DFT results

Compound & Space group & System & Theory & Remark & Result \\
\hline
tetragonal IrV & - & Cu-for-Ir substitution, on 1 of 16 sublattice sites & r2SCAN meta-GGA & doubtful: the cell, or its vacuum, may be too small for this result & average distance from the impurity site to the 12 nearest atoms 2.695 Å \\
L12 Pd3Sn & Pm-3m & Au substituting for Sn, 6.25% Au & r2SCAN meta-GGA & doubtful: the k-mesh, or the interpolation on it, may be too coarse & average distance from the impurity site to the 12 nearest atoms 2.842 Å \\
hexagonal MoRu₅ & P6̄m2 & W-for-Mo substitution, dopant: W, 16.7% & r2SCAN meta-GGA & - & average distance from the impurity site to the 12 nearest atoms 2.725 Å; volume change per atom 0.100 % \\
SrSiO3 & Pm-3m & Ta substituting for Sr, 1 in 7 & r2SCAN meta-GGA & - & average distance from the impurity site to the 12 nearest atoms 2.532 Å; volume change per atom 1.914 % \\
hexagonal close-packed Mg & - & substitutional Pb dopant, on 1 of 36 sublattice sites & r2SCAN meta-GGA & - & average distance from the impurity site to the 12 nearest atoms 3.204 Å; volume change per atom 0.694 % \\
orthorhombic Ca₃OSi & Imma & C-for-Si substitution, on 1 of 6 sublattice sites & r2SCAN meta-GGA & doubtful: the result may have an error that comes from the set-up or the analysis & average distance from the impurity site to the 12 nearest atoms 3.255 Å \\
Cu3Au-type Ni₃Sn & - & Ca-for-Ni substitution, dopant: Ca, 16.7% & r2SCAN meta-GGA & - & average distance from the impurity site to the 12 nearest atoms 2.932 Å; volume change per atom 19.73 % \\
trigonal LiO₉Ru₂Sr₃ & P3̄ & W-for-Sr substitution (site 1 of 2), on 1 of 9 sublattice sites & r2SCAN meta-GGA & doubtful: the cell's symmetry or starting geometry may have kept it from a lower structure & average distance from the impurity site to the 12 nearest atoms 2.567 Å \\
ζ′-Au₅Sn & - & In-for-Au substitution (next to 10 Au and 2 Sn), on 1 of 20 sublattice sites & r2SCAN meta-GGA & - & average distance from the impurity site to the 12 nearest atoms 2.995 Å; volume change per atom 1.270 % \\
tetragonal SrTiO3 & I4/mcm & Bi substituting for Sr, 25% Bi & r2SCAN meta-GGA & doubtful: the result may have an error that comes from the set-up or the analysis & average distance from the impurity site to the 12 nearest atoms 2.787 Å \\
tetragonal BiIn & P4/nmm & Re-for-In substitution, dopant: Re, 6.25% & DFT (PBEsol) & - & average distance from the impurity site to the 12 nearest atoms 3.371 Å; volume change per atom -2.565 % \\
Cs2ThBr5I & I4mm & Ba substituting for Cs, 1 in 8 & r2SCAN meta-GGA & doubtful: the result may have an error that comes from the set-up or the analysis & average distance from the impurity site to the 12 nearest atoms 3.909 Å \\
tetragonal Ga₆LaSc & P4/mmm & Zn-for-Ga substitution (next to 8 Ga, 2 La and 2 Sc), on 1 of 24 sublattice sites & r2SCAN meta-GGA & doubtful: the cell, or its vacuum, may be too small for this result & average distance from the impurity site to the 12 nearest atoms 2.959 Å \\
tetragonal Sn₉SrY₂ & P4/mmm & Al-for-Sn substitution (site 1 of 4), on 1 of 18 sublattice sites & r2SCAN meta-GGA & - & average distance from the impurity site to the 12 nearest atoms 3.345 Å; volume change per atom -1.297 % \\
L12 TiCo3 & Pm-3m & Sc substituting for Ti, 1 in 8 & DFT (PBEsol) & - & average distance from the impurity site to the 12 nearest atoms 2.567 Å \\
cubic Hg₃Ta & Pm3̄m & Pb-for-Hg substitution, dopant: Pb, 16.7% & r2SCAN meta-GGA & - & average distance from the impurity site to the 12 nearest atoms 3.084 Å; volume change per atom 3.783 % \\
NbRh & P2/m & Ti substituting for Nb (site 1 of 2), 1 in 12 & r2SCAN meta-GGA & - & average distance from the impurity site to the 12 nearest atoms 2.792 Å; volume change per atom 0.143 % \\
double perovskite Ba₂LuO₆Ta & - & Y-for-Ba substitution, on 1 of 8 sublattice sites & r2SCAN meta-GGA & doubtful: the result may have an error that comes from the set-up or the analysis & average distance from the impurity site to the 12 nearest atoms 2.862 Å \\
Ba3W2O9 & R-3c & Hf substituting for Ba, 1 in 6 & DFT (PBEsol) & - & average distance from the impurity site to the 12 nearest atoms 2.712 Å; volume change per atom -0.395 % \\
tetragonal Br₂Cl₄Cs₂V & I4/mmm & Sr-for-Cs substitution, on 1 of 8 sublattice sites & r2SCAN meta-GGA & doubtful: the result may have an error that comes from the set-up or the analysis & average distance from the impurity site to the 12 nearest atoms 3.511 Å \\
cubic perovskite FeO₃Sr & - & Ir-for-Sr substitution, on 1 of 8 sublattice sites & r2SCAN meta-GGA & doubtful: the result may have an error that comes from the set-up or the analysis & average distance from the impurity site to the 12 nearest atoms 2.569 Å \\
Pt3Al & P4/mbm & Na substituting for Pt (site 3 of 3), 1 in 24 & r2SCAN meta-GGA & doubtful: a label or description may not fit the structure that was computed & average distance from the impurity site to the 12 nearest atoms 2.823 Å \\
tetragonal Ag₉Al₂Zn & P4/mmm & Pt-for-Ag substitution (site 3 of 4), on 1 of 18 sublattice sites & r2SCAN meta-GGA & - & average distance from the impurity site to the 12 nearest atoms 2.851 Å; volume change per atom -0.956 % \\
orthorhombic In₇Sn₅ & Pmm2 & Cd-for-Sn substitution (next to 6 In and 6 Sn), on 1 of 15 sublattice sites & DFT (PBEsol) & - & average distance from the impurity site to the 12 nearest atoms 3.297 Å; volume change per atom -0.357 % \\